crystal  symmetry  case  functional  remark  result
Zn2Mg (001) surface  C2/c, No. 15  thickness t = 9.6 Å  DFT-PBEsol  doubtful  workfunction 3.8 eV
Fe3Ti2Zr (110) surface  P4/mmm, No. 123  thickness t = 6.3 Å  BEEF-vdW  doubtful  net magnetic moment μ 0.3 μB per atom
B5P2AsSb2 (010) surface  Imm2, No. 44  thickness t = 3.4 Å  DFT-r2SCAN  -  IP 5.3 eV
aluminum oxychloride  Pca21, No. 29  isolated sheet, number of layers: 1  DFT (LDA)  doubtful  harmonic average of the effective mass of holes over crystal directions 1.436 m_e
SnAlCuAg2  Fmm2, No. 42  -  rVV10  doubtful: the cell and its end members may not have kept one structure  formation energy referenced to the I4/mmm phases of Ag2CuSn2 and Ag2CuAl2 58.58 meV atom⁻¹
delafossite CuScO2  R-3m, No. 166  Bi at the Cu position (Bi_Cu), 1 out of 7  Hartree-Fock  -  total spin magnetic moment of the cell 2 μB
Bi4Au3Gd3  I-43d, No. 220  -  DFT-r2SCAN  -  largest atomic spin magnetic moment 7.076 μB
Cs2NbBr2I4  I4/mmm  -  HSE03  -  DOS near EF (about ±0.4 eV) 0.404 states/eV per atom
Bi2Mg2RbCs  P4mm, No. 99  Li at the Mg position (Li_Mg), 1 out of 8  DFT-PBEsol  -  ΔE_sub 0.3 eV
SnBi2CaO6  R3, No. 146  Sb at the Sn position (Sb_Sn), 1 out of 4  DFT-PBEsol  -  calculated widest gap in the density of states around EF 2.890 eV; calculated HOMO-LUMO gap 0.000 eV
D024 TiPd3  P63/mmc  Ru substituting for Ti (site 1 of 2), 1 in 12  DFT-PBEsol  -  DOS near EF (about ±0.4 eV) 0.490 states/eV per atom; spin polarization near the Fermi level -2.24 %; total spin magnetic moment of the cell 2.997 μB; largest atomic spin magnetic moment 1.686 μB
Ta2Nb2CN  P3m1  (11-20) surface, 7.8 Å film  HISS  -  workfunction 3.3 eV
ZnBeGe2N4  I-4, No. 82  Pb at the Ge position (Pb_Ge) (site 2 of 2), 1 out of 10  DFT-PBEsol  -  ΔE_sub 3.2 eV
ZnAg2SiO4 (100) surface  I-4, No. 82  thickness t = 7.4 Å  DFT-HSE06  -  E_vac − E_CBM 5.0 eV
Ag4HfSc5  P4/mmm, No. 123  -  PET-MAD-S 1.6 (machine-learned potential)  -  mean atomic volume 21 A^3/atom
Zr3HfS8  Cm, No. 8  -  PET-OMAD-S+D3(BJ) (machine-learned potential)  -  VRH shear modulus G 27.45 GPa; VRH-averaged elastic modulus E 68.88 GPa; largest normal-mode wavenumber at the simulation cell's Brillouin-zone center 353.2 cm-1; formation energy referenced to the P63mc phases of ZrS2 and HfS2 0.347 meV atom⁻¹; Voigt-Reuss-Hill Poisson ratio ν_VRH 0.255
Pd7Cu4In  P-1  (001) surface, 6.6 Å film  DFT-r2SCAN  -  surface formation energy 1.6 J/m2
Ca4RhPd3  P4/mmm  neutral Pd-on-Rh antisite, 32-atom cell  HSEsol  -  DOS near EF (about ±0.4 eV) 0.316 states/eV per atom
RuV2  P-3m1, No. 164  neutral vanadium-site vacancy (v_V) (next to 5 Ru and 9 V), in the vanadium-rich limit, using a cell of 36 atoms  r2SCAN+SOC  doubtful: it includes the strain energy of another functional's geometry  energy of formation 3.2 eV
AlGa3Au4La2  C222, No. 21  Ag at the Au position (Ag_Au) (site 2 of 3), 1 out of 12  DFT-HSE06  -  DOS near EF (about ±0.4 eV) 0.407 states/eV per atom
NbTa2TiC4 (110) surface  P4/mmm, No. 123  thickness t = 11.0 Å  DFT-PBEsol  -  calculated energy gap 0.0 eV
Ca2RuCoSn4  Pm  -  DFT-HSE06  -  DOS near EF (about ±0.4 eV) 0.398 states/eV per atom
AgPt9Y2  P4/mmm, No. 123  neutral Pt-on-Y antisite defect (Pt_Y), 24-atom supercell, referenced to the pure elements  DFT-PBEsol  doubtful  energy of formation 4.2 eV
α-tungsten trioxide  P4/ncc, No. 130  Ni at the W position (Ni_W), x_Ni = 25%  OFR2  -  total spin magnetic moment of the cell 2 μB; largest atomic spin magnetic moment 0.873 μB
GaZnAg2Sc4 (11-20) surface  R-3m, No. 166  thickness t = 11.8 Å  HISS  -  DOS near EF (about ±0.2 eV) 0.527 states/eV per atom
CdNaAs (110) surface  F-43m, No. 216  thickness t = 9.2 Å  r2SCAN+rVV10  -  IP 3.7 eV
Hf2PtSe3Te3  Cm  sheet, 1 layer  DFT (LDA)  doubtful: the cells may differ in a second way, such as a distortion that only some of them made, so their differences needn't come from the stated change  calculated direct band gap 0.380 eV
NpYSb2  P4/mmm, No. 123  -  DFT-PBEsol  -  calculated energy gap 0.0 eV
SnGaRu2Sc4  R-3m, No. 166  -  DFT-r2SCAN  -  DOS near EF (about ±0.4 eV) 0.474 states/eV per atom
Au  Fm-3m  Ge substituting for Au, 1 in 27  OFR2  doubtful: it includes the strain energy of another functional's geometry  ΔE_sub 0.3 eV
Ti  C2/m  -  DFT-PBEsol  -  DOS near EF (about ±0.4 eV) 1.425 states/eV per atom
W2O3IBr3  Cm, No. 8  -  DFT (LDA)  doubtful: it includes the strain energy of another functional's geometry  enthalpy of formation -1.6 eV per atom